Calculated properties

With r²SCAN, we obtain for one impact of a neutral 50 eV Ar atom on Si(100)-(2×1), with one H on each dimer atom (incident at 55° from the normal, on a line that passes 1.07 Å from H 1.4 Å above the top and 1.85 Å from Si at the top, slab at 0 K, at the moment of the greatest force on the projectile) (remark: not checked against measurements; one trajectory, not a mean) a potential energy referenced to the undisturbed surface and a distant projectile of 20.52 eV.
Calculations on an O atom (bonded to 4 In at 2.03 to 2.28 Å) in amorphous In-Zn oxide (In:Zn = 5:1) (defect-free, quenched sample 5) with HSE06 on r2SCAN geometries (remark: such values missed their lab check; a learned potential made the glass) yield a ¹⁷O C_Q of -3.58 MHz.
Calculations on an O atom (bonded to 1 Ga and 2 Zn; to 2 Ga and 2 Zn without the defect; 2.58 Å from the defect) at an O vacancy (charge +2; the missing O was bonded to 1 In, 2 Ga and 1 Zn; nearest metals In at 1.9 Å, Ga at 2.2 Å, Zn at 2.2 Å, Ga at 2.3 Å and Zn at 2.9 Å) in amorphous InGaZnO_x (In/Ga/Zn molar ratio 2/1/1) with r²SCAN (remark: not checked against measurements; a learned potential made the glass; without the cell's charged background, about 0.2 eV higher per unit of positive charge; with the core hole its sign may differ) yield an O 1s BE shift (initial state only) vs. mean O BE of the defect-free film of 0.48 eV and an initial-state ΔBE(O 1s) vs. the same atom without the defect of 0.17 eV.
With RPBE//r2SCAN+rVV10, we obtain for the etch step (*O)SiF3 + H2O(g) → *OH + SiF3(OH)(g) (H2O breaking the last Si-O back bond; once the site has reacted with 2 HF; the site also has a dative bond to *NH2) on NH2/OH/NH-terminated a-Si2N2O (1.7, 3.4 and 3.4 groups/nm², respectively) (at the Si initially bonded to F at 1.64, 1.64 and 1.67 Å, N at 1.74 Å and O at 1.77 Å, breaking its 1.77 Å bond, 1.18 nm² cell) (remark: not checked against measurements; one patch of a glass that a learned potential made; one site of one small amorphous model; the reference surface relaxed to a lower form; the surface is metastable, as it has a lower form) a ΔE_ads prior to reaction (< 0 when bound) of -0.30 eV and an energy of the separated products relative to the separated reactants for the best site found of -0.95 eV.
Calculations on Ta(NtBu)(NEt2)3 adsorbed on fluorinated bixbyite Y2O3(111), with 3.1 bridging F per nm² (molecular adsorption, coverage 0.52 nm⁻²) with r2SCAN+rVV10 (remark: not checked against measurements; a bond of the surface opens) yield an Ead (negative values indicate attraction to the surface) of -1.81 eV.
Calculations on As on Ga's site with added H near the interface of Al2O3 on As-terminated In0.5Ga0.5As(001) (at a depth of 2.3 Å in In0.5Ga0.5As, measured from interface 1 between its upper As-terminated (001) face and Al2O3) with TASK (remark: one site in one model; a metastable level in HSE06; the same calculation in HSE06 missed its lab check) yield a Fermi level position above the In0.5Ga0.5As VBM where the stable charge state changes between +1 and 0 of 0.80 eV and a Fermi level position above the In0.5Ga0.5As VBM where the stable charge state changes between 0 and -1 of 0.48 eV.
With HSE06 ΔSCF on r2SCAN+rVV10 geometries, we obtain for a C atom (bonded to N and 3 C; one of 2 alike) of intact adsorbed SiH2(NHtBu)2 on bare monoclinic-phase HfO2 (-111) substrate (areal coverage of 0.76 per square nanometer) (remark: its lab check passed, but had no case like this; at best metastable, as a reacted form is lower) a binding energy Eb of the carbon 1s level with respect to the vacuum level of the surface without adsorbates (calibrated to one measured line) of 291.29 eV.
Calculations on HfO2 in the tetragonal P42/nmc phase with 3.12% barium and 6.25% tantalum substitution on the cation sublattice (stress-free, Hf29Ta2BaO64 SQS supercell, one configuration) with r2SCAN+rVV10 (remark: not checked against measurements; the tetragonal cell is distorted, and is tetragonal only on average) yield an isotropic aggregate bulk modulus, (KV + KR)/2 of 232 GPa and a Hill shear modulus, GH of 73 GPa.
With transition-state theory on HSE06-D3(BJ)//r2SCAN+rVV10, we obtain for the reaction SbH2* → SbH* + H* (decomposition of an adsorbed fragment; the group's H moves to a surface Ge atom that is bonded to its site, and its Sb atom bonds to a surface Ge atom that is bonded to its site) at neighbouring atoms of two dimers in one row (Ge-SbH2 and Ge-H) on clean Ge(001)-(2×1) apart from the reaction site (periodic surface cell, 2.56 nm²) (remark: r2SCAN+rVV10 missed its lab check on barriers; a state with two lone dangling bonds may have a lower, spin-polarized form; this method's largest rise lies between other states) a log10(k/s⁻¹) at 300 °C of 10.4, a log10(k/s⁻¹) at 400 °C of 10.6 and a log10(k/s⁻¹) at 500 °C of 10.8.
Calculations on N on O's site near the interface of amorphous Al2O3 on amorphous InGa3Zn2O8 (0.2 Å into the amorphous InGa3Zn2O8 from interface 1, at a site bonded to 1 Al + 1 Ga + 1 Zn) with TASK (remark: one site in one model; includes a wider rearrangement of the stack; not converged with the cell's size; the same calculation in HSE06 missed its lab check) yield an effective correlation energy U (negative for negative-U behavior), charge state +1 of -1.03 eV.
With harmonic transition-state theory on RPBE//rev-vdW-DF2, we obtain for the reaction Ir(EtCp)(chd)* → Ir(cyclo[CH2CHCHCHCHCH])(EtCp)* + H* on Ir(100) (chd: 1,3-cyclohexadiene) (remark: an adsorbate's ring lies on the surface, and has nearly left its metal) a lg(k_rev/s⁻¹) at 300 °C, site-normalised, unit coverages of -13.6.
Calculations on a Mn interstitial defect (Mn_i) in hafnium carbide (HfC) (Fm-3m, #225) with PBEsol on r2SCAN geometries (remark: not checked against measurements) yield a dissolution energy of Mn, referenced to bulk Mn of 6.58 eV.